First-principles data

At the LC-ωPBE-D3(BJ)/SMD//B3LYP-D4 level, the aqueous reaction HF + Si(OH)3(OSiH3) → SiH3(OH) + SiF(OH)3 (undissociated molecules at 1 mol/L in pure water, no explicit solvent) (remark: checked against only a few measurements; the continuum hydrates HF too weakly) shows a Gibbs energy of reaction at 25 °C of -26.5 kJ/mol.